Computed values

* K5AgI4 [I4/mmm, no. 139]: r2SCAN bulk modulus B_0 12 GPa
* TiS2 [P-3m1]: derived from r2SCAN and from the RPA on formation and cohesion (on r2SCAN's orbitals) ΔE_f(RPA) − ΔE_f(DFT) 0.097 eV per atom
* Y2Co2Al [Immm], no spin: r2SCAN formation energy per atom -0.23 eV per atom
* Mn3Ge5 [P-4n2, no. 118]: r2SCAN theoretical density 7.28 g/cm³, ΔE vs. competing phases 151 meV/atom, E_coh per atom 3.60 eV per atom, DOS at E_F 0.56 per eV per atom
* UO2(OH)2 [Pbca, no. 61]: HSE06 calculated E_gap 4.73 eV
* NiAs-type CrSb: r2SCAN bulk modulus B_0 77 GPa
* Co2(TeO3)F2 [Pnma, no. 62]: r2SCAN+U bulk modulus B_0 81 GPa
* RuPS [P213]: HSE06 calculated E_gap 0.00 eV